First-principles data

La2InGe [Amm2], (010) surface, 4.6 Å film / DFT-PBEsol / surface formation energy: 1.08 J m-2
Co2PtSi2 [P4/mbm], (100) surface, 13.2 Å film / DFT (LDA) (remark: doubtful: it includes the strain energy of another functional's geometry) / surface formation energy: 2.57 J m-2
In2AlPAs2(1 0 0) surface [I-4m2], 8.3 Å thick layer / TPSS (remark: doubtful: it includes the strain energy of another functional's geometry) / surface formation energy: 0.56 J m-2
SrMg5In2(0 1 0) surface [Immm], 8.7 Å thick layer / HSEsol (remark: doubtful: it includes the strain energy of another functional's geometry) / surface formation energy: 0.67 J m-2
Ir3Pt [R-3m], (11-20) surface, 4.1 Å film / DFT-PBEsol / surface formation energy: 3.08 J m-2
TaCo3(0001) surface [P63/mmc], 10.3 Å thick layer / EAM (force field) / surface formation energy: 2.04 J m-2
MoNi5(1 0 0) surface [Cmmm], 7.1 Å thick layer / vdW-DF-C09 (remark: doubtful: it includes the strain energy of another functional's geometry) / surface formation energy: 3.25 J m-2
HfTi2Sb(0 0 1) surface [Cmcm], 3.9 Å thick layer / DFT-r2SCAN / surface formation energy: 1.82 J m-2